{"formula": "CaAg2Si2", "sg": "P4/nmm", "case": "(102) surface", "xc": "r²SCAN", "surface energy per unit area [J m-2]": 0.81}
{"formula": "CdGaAlSiAs4 (230)", "sg": "No. 7", "xc": "r²SCAN", "surface energy per unit area [J m-2]": 0.62}
{"formula": "TiPdSn", "sg": "P63mc", "case": "(0001) surface", "xc": "r²SCAN", "surface energy per unit area [J m-2]": 1.45}
{"formula": "CaAlTiN3 (calcium aluminum titanium nitride)", "sg": "No. 4", "case": "(101)-oriented surface", "xc": "r²SCAN", "surface energy per unit area [J m-2]": 1.72}
{"formula": "KBeAs (potassium beryllium arsenide)", "sg": "No. 194", "case": "(0001)-oriented surface", "xc": "r2SCAN+rVV10", "surface energy per unit area [J m-2]": 0.69}
{"formula": "ordered W0.5Mo0.5O3 (001)", "sg": "No. 2", "xc": "r2SCAN+U", "surface energy per unit area [J m-2]": 0.34}
{"formula": "intermetallic Li5Ga2Al2 (0001)", "sg": "No. 164", "xc": "GGA-PBEsol", "surface energy per unit area [J m-2]": 0.56}
{"formula": "BaAgTiNbO6 (110)", "sg": "No. 216", "xc": "r²SCAN", "surface energy per unit area [J m-2]": 1.08}
{"formula": "Pt3Ge2Te (011)", "sg": "No. 62", "xc": "r2SCAN+rVV10", "surface energy per unit area [J m-2]": 0.82}
{"formula": "ordered Mg0.25Cd0.75Te (100)", "sg": "No. 38", "xc": "r2SCAN+rVV10", "surface energy per unit area [J m-2]": 0.40}
{"formula": "ordered Mg0.5Zn0.5Br2 (010)", "sg": "No. 14", "xc": "r²SCAN", "surface energy per unit area [J m-2]": 0.07}
{"formula": "MgPtO3 (magnesium platinum oxide)", "sg": "No. 14", "case": "(10-3)-oriented surface", "xc": "r²SCAN", "surface energy per unit area [J m-2]": 1.83}
{"formula": "CsZnInAs2 (cesium zinc indium arsenide)", "sg": "No. 131", "case": "(001)-oriented surface", "xc": "r2SCAN+rVV10", "remark": "may be polar", "surface energy per unit area [J m-2]": 0.77}
{"formula": "Bi2GaAsTe6", "sg": "P3m1", "case": "(01-12) surface", "xc": "r2SCAN+rVV10", "surface energy per unit area [J m-2]": 0.39}
{"formula": "ZnWN2", "sg": "R3m", "case": "(0001) surface, another cut", "xc": "r²SCAN", "surface energy per unit area [J m-2]": 1.96}
{"formula": "ZnBe3Se4", "sg": "P-43m", "case": "(310) surface", "xc": "r2SCAN+rVV10", "surface energy per unit area [J m-2]": 0.92}
{"formula": "WPtP", "sg": "Pnma", "case": "(001) surface", "xc": "GGA-PBEsol", "surface energy per unit area [J m-2]": 1.50}
{"formula": "LuBO3", "sg": "P-62c", "case": "(11-28) surface", "xc": "r²SCAN", "surface energy per unit area [J m-2]": 1.09}
{"formula": "YAlS3 (yttrium aluminum sulfide)", "sg": "No. 62", "case": "(101)-oriented surface", "xc": "r2SCAN+rVV10", "surface energy per unit area [J m-2]": 0.89}
{"formula": "NaCr(SeO3)2 (01-11)", "sg": "No. 143", "xc": "r2SCAN+U", "surface energy per unit area [J m-2]": 0.59}
{"formula": "ZrNbAl6", "sg": "P4/mmm", "case": "(113) surface", "xc": "r²SCAN", "surface energy per unit area [J m-2]": 1.85}
{"formula": "LaPd3Se4 (lanthanum palladium selenide)", "sg": "No. 223", "case": "(211)-oriented surface", "xc": "r²SCAN", "surface energy per unit area [J m-2]": 0.67}
{"formula": "La5Si3O13", "sg": "P63/m", "case": "(10-11) surface", "xc": "r²SCAN", "surface energy per unit area [J m-2]": 0.81}
{"formula": "Cd2In6Sn2AsP9 (11-1)", "sg": "No. 3", "xc": "r2SCAN+rVV10", "remark": "may be polar", "surface energy per unit area [J m-2]": 0.90}